First-principles data

the bond scission of adsorbed CH3CH2I that gives C2H5* and I* on molybdenum (110) was studied in r2SCAN+rVV10//rev-vdW-DF2 (remark: the same calculation in rev-vdW-DF2 missed its lab check), where its activation energy (Ea) relative to the adsorbed reactant state equals 0.24 eV and its transition-state energy referenced to the vapour-phase reactant equals -1.31 eV. Within optB88-vdW//rev-vdW-DF2, the forward step Co(CH3CH(CH2)NC(CH3)NCH(CH3)CH3)* → Co* + CH3CH(CH2)NC(CH3)NCH(CH3)CH3* on the mixed Co/Si-terminated CoSi(100) surface (remark: the same calculation in rev-vdW-DF2 missed its lab check; DFT didn't follow the whole path) is found to have an activation energy (Ea) relative to the adsorbed reactant state of 1.00 eV. the reaction Ru(Me-amd)(CO)2* → Ru(Me-amd)(CO)* + CO* on Ru(10-15) (Me-amd: N,N'-dimethylacetamidinate) was studied in optB88-vdW//rev-vdW-DF2 (remark: the same calculation in rev-vdW-DF2 missed its lab check), where its activation energy (Ea) relative to the adsorbed reactant state equals 0.04 eV. Within r2SCAN+rVV10//rev-vdW-DF2, the reaction Si2* → 2 Si* on Al-terminated Al3Ta(110) (remark: the same calculation in rev-vdW-DF2 missed its lab check) is found to have an activation energy (Ea) relative to the adsorbed reactant state of 0.75 eV. Within optB88-vdW//rev-vdW-DF2, the surface reaction Al(CH3CH(CH2)CH3)2Cl(ads) → Al(CH3CH(CH2)CH3)2(ads) + Cl(ads) on aluminum-terminated γ-TiAl(110) (remark: the same calculation in rev-vdW-DF2 missed its lab check) is found to have an activation energy (Ea) relative to the adsorbed reactant state of 0.19 eV and a transition-state energy referenced to the vapour-phase reactant of -1.38 eV. Within rev-vdW-DF2, the reaction CH4* → CH3* + H* on Al-terminated θ-CuAl2(001) (remark: this method missed its lab check) is found to have an activation energy (Ea) relative to the adsorbed reactant state of 1.43 eV and a transition-state energy referenced to the vapour-phase reactant of 1.31 eV. the reaction SiHF3* → SiHF2* + F* on Ni/Si-terminated NiSi(010) (axes b < a < c) was studied in RPBE//rev-vdW-DF2 (remark: the saddle has no imaginary mode on a rigid slab; the reactant is unbound in this method, so this means little), where its activation energy (Ea) relative to the adsorbed reactant state equals 0.35 eV. Within RPBE//rev-vdW-DF2, scission of chemisorbed OH into adsorbed H and O on C54-TiSi2(111) terminated by Si is found to have an activation energy (Ea) relative to the adsorbed reactant state of 0.72 eV. Within r2SCAN+rVV10//rev-vdW-DF2, CH3Br_ads → CH3_ads + Br_ads on silicon-terminated Mo3Si(110) (remark: the same calculation in rev-vdW-DF2 missed its lab check) is found to have an activation energy (Ea) relative to the adsorbed reactant state of 1.10 eV and a transition-state energy referenced to the vapour-phase reactant of 0.46 eV. the CH2C(O)CHCO* fragmentation step giving CH2C(CH)O* + CO* on an Rh(111) slab was studied in RPBE//rev-vdW-DF2, where its activation energy (Ea) relative to the adsorbed reactant state equals 0.60 eV. dissociation of adsorbed SiHCl3 into adsorbed SiHCl2 and an adsorbed Cl atom on Ni-terminated δ-Ni2Si(100) (axes b < a < c) was studied in optB88-vdW//rev-vdW-DF2 (remark: the same calculation in rev-vdW-DF2 missed its lab check; it probably has a faster way to split), where its activation energy (Ea) relative to the adsorbed reactant state equals 0.28 eV and its transition-state energy referenced to the vapour-phase reactant equals -1.24 eV. Within RPBE//rev-vdW-DF2, the reaction MoO(OH)Cl* → Mo(OH)Cl* + O* on Mo/N-terminated β-Mo2N(001) is found to have an activation energy (Ea) relative to the adsorbed reactant state of 1.14 eV. the reaction AlCpCl* → AlCl* + (Cp)* on Al/Ni-terminated NiAl(110) was studied in r2SCAN+rVV10//rev-vdW-DF2 (remark: the same calculation in rev-vdW-DF2 missed its lab check), where its activation energy (Ea) relative to the adsorbed reactant state equals 0.27 eV. the bond scission of adsorbed SiHF2 that gives SiHF* and F* on iridium (211) was studied in RPBE//rev-vdW-DF2, where its activation energy (Ea) relative to the adsorbed reactant state equals 0.98 eV. CH3N(CH2)CH3_ads → CH3N(CH)CH3_ads + H_ads on aluminum-terminated Al3Ti(110) was studied in r2SCAN+rVV10//rev-vdW-DF2 (remark: the same calculation in rev-vdW-DF2 missed its lab check), where its activation energy (Ea) relative to the adsorbed reactant state equals 1.02 eV.